SnS₂O₆ (space group P3̄m1); SevenNet-l3i5+D3(BJ) (machine-learned potential); min. optical phonon freq. at Γ (imag. as negative) -124.9 cm⁻¹
In₅P₂As₂Sb (space group C2); GFN1-xTB (tight binding); min. optical phonon freq. at Γ (imag. as negative) 31.76 cm⁻¹
NaAg2TlSe2 (space group P-3m1); GAM; min. optical phonon freq. at Γ (imag. as negative) 20.56 cm⁻¹
Y4InGaN2 (space group P-6m2); DFT (r2SCAN); min. optical phonon freq. at Γ (imag. as negative) 57.90 cm⁻¹
LiPt2 (space group Fd-3m); SevenNet-0 (machine-learned potential); min. optical phonon freq. at Γ (imag. as negative) 44.11 cm⁻¹
Sc₄HfNi₅ (space group P4/mmm); MACE-MPA-0 (machine-learned potential); min. optical phonon freq. at Γ (imag. as negative) 44.94 cm⁻¹
C14H18Cu2Cl4N2 (space group C2/m); rVV10; min. optical phonon freq. at Γ (imag. as negative) -254.9 cm⁻¹
Ti₂Ni₄InGa (space group P4/mmm); hybrid DFT (HSE06) (remark: doubtful: it relaxed to a cell whose proportions differ from the given one's by over 8%); min. optical phonon freq. at Γ (imag. as negative) 55.74 cm⁻¹